## Sc₃SeS₂ (space group #71)
HSE results
DOS within ~0.4 eV of E_F: 0.440 states/eV per atom

## Ba₂Au₄AlGe₃ (space group #115), neutral Baᵢ center, 30 atoms per supercell
MS0 results
DOS within ~0.4 eV of E_F: 0.418 states/eV per atom

## Ti2NbGe2 (space group P4/mbm)
OFR2 results
DOS within ~0.4 eV of E_F: 0.544 states/eV per atom

## SnGe3C2 (space group P3m1), neutral Ge interstitial, 24-atom cell
r²SCAN results
DOS within ~0.4 eV of E_F: 0.136 states/eV per atom

## Ti₅TaC₅ (space group #2), neutral Taᵢ center, 33 atoms per supercell
r²SCAN results
DOS within ~0.4 eV of E_F: 0.305 states/eV per atom

## Mg₂Sc₃Hf (space group #123)
HISS results
DOS within ~0.4 eV of E_F: 0.636 states/eV per atom

## BaYPt₂P₂ (space group #164), neutral Pᵢ center, 24 atoms per supercell
HSE results
DOS within ~0.4 eV of E_F: 0.262 states/eV per atom

## Ti₄Ni₄Ge₃Si₅ (space group #6), Co_Ni center (site 1 of 4), 1 out of 8
r²SCAN results
DOS within ~0.4 eV of E_F: 0.605 states/eV per atom

## CaMg8 (space group I4/mmm), Zn substituting for Mg (next to 1 Ca and 11 Mg), 1 in 24
r²SCAN results
DOS within ~0.4 eV of E_F: 0.444 states/eV per atom

## La₈AsTe₄S₃ (space group #166), neutral As_S center, 32 atoms per supercell
GGA-PBEsol results
DOS within ~0.4 eV of E_F: 0.474 states/eV per atom

## AlB2-type MnB₂ (space group #191)
r²SCAN results
remark: not the ground state
DOS within ~0.4 eV of E_F: 0.405 states/eV per atom
spin polarization ratio near the Fermi energy: 42.74 %
largest atomic spin magnetic moment: 2.896 μB
experiment: ordered moment 2.6 μB (for Mn, 77 K)

## Ba₃ZrRu₂O₉ (space group #194)
HSEsol results
remark: doubtful: the cell's symmetry or starting geometry may have kept it from a lower structure
DOS within ~0.4 eV of E_F: 0.323 states/eV per atom

## TiMoS4 (space group P-6m2), Nb substituting for Ti, 11.1% Nb
rev-vdW-DF2 results
DOS within ~0.4 eV of E_F: 0.300 states/eV per atom

## Y₈AsP₃Te₄ (space group #166), Lu_Y center (next to 1 As, 2 P and 3 Te), 1 out of 16
HSE12s results
DOS within ~0.4 eV of E_F: 0.316 states/eV per atom

## Mg₄IrPdGe₂ (space group #187), neutral V_Ge center (next to 3 Ir), 32 atoms per supercell
r²SCAN results
DOS within ~0.4 eV of E_F: 0.293 states/eV per atom

## In₆Al₇ (space group #166)
GGA-PBEsol results
DOS within ~0.4 eV of E_F: 0.400 states/eV per atom